First-principles data

hydroxylated rutile SnO2(110), with 4.7 terminal OH and 4.7 bridging OH per nm², reaction O-H* + In(NMe2)3 → O-In(NMe2)2* + HNMe2 (first ligand exchange), 1.29 nm² cell | r2SCAN+rVV10 (remark: sensitive to the slab's thickness) | length of the new In-O bond in the product 2.13 Å
hydroxylated monoclinic ZrO2(-111), with 4.5 bridging OH per nm², reaction O-H* + InMe3 → O-InMe2* + CH4 (first ligand exchange), slab area 1.33 nm² per cell | r2SCAN+rVV10 | length of the new In-O bond in the product 2.16 Å